Formula	Symmetry	System	Functional	Result
trigonal CoAuCu	#156	+2% biaxial strain in the (11-20) plane	r²SCAN	cell parameter a 2.741 angstrom; c-axis length 6.625 angstrom; calculated density 12.54 g/cc; mean nearest-neighbor separation 2.581 angstrom; minimum distance from Cu to its nearest neighbors 2.538 angstrom; longest Cu–neighbour distance in the first coordination sphere 2.827 angstrom
trigonal TiTaNbRu3	#156	-	r²SCAN	cell parameter a 4.423 angstrom; c-axis length 5.423 angstrom; calculated density 11.29 g/cc; mean nearest-neighbor separation 2.677 angstrom
orthorhombic Ga2SSe2	#44	-	r²SCAN	cell parameter a 3.834 angstrom; cell parameter along the b axis 11.39 angstrom; c-axis length 5.553 angstrom; calculated density 4.511 g/cc; mean nearest-neighbor separation 2.304 angstrom
TaNi6In	P4/mmm	-	r²SCAN	cell parameter a 3.662 angstrom; c-axis length 7.314 angstrom; calculated density 10.97 g/cc; mean nearest-neighbor separation 2.551 angstrom